Computed values

Si segregated at the Σ5 (310)[001] symmetric tilt grain boundary in bcc W, most favorable segregation site, 1 solute per 0.79 nm² by r²SCAN -> closest Si-W separation at the solute atom 2.37 angstrom, Bader charge of the silicon solute -0.67 e, Voronoi cell volume of the Si solute 12.4 Å3